Computed values

- Ge, Sn_Ge–Bi_Ge center, at the experimental lattice parameters, charge state +1: r²SCAN (remark: such values missed their lab check; one k-point can split like atoms by about 0.3 eV) average change in germanium 2p binding energy from its perfect-crystal value for 3 atoms 3.2 Å from the defect center (initial-state approximation) 0.09 eV, average change in germanium 2p binding energy from its perfect-crystal value for 3 atoms 3.4 Å from the defect center (initial-state approximation) 0.39 eV, average change in germanium 2p binding energy from its perfect-crystal value for 2 atoms 4.2 Å from the defect center (initial-state approximation) 0.20 eV, average change in germanium 2p binding energy from its perfect-crystal value for 5 atoms 4.3 Å from the defect center (initial-state approximation) 0.24 eV, average change in germanium 2p binding energy from its perfect-crystal value for 3 atoms 5.1 Å from the defect center (initial-state approximation) 0.14 eV, average change in germanium 2p binding energy from its perfect-crystal value for 3 atoms 5.2 Å from the defect center (initial-state approximation) 0.21 eV